Compound; Functional; Remark; Energy of N in the substitutional position above its ground-state configuration there [eV]; ΔE(N_i) relative to the most stable N state there [eV]
N diffusion along the Σ11 [1-10] symmetric tilt boundary with a (113) boundary plane in fcc Rh; DFT-r2SCAN; this method missed its lab check; 1.04; 0.00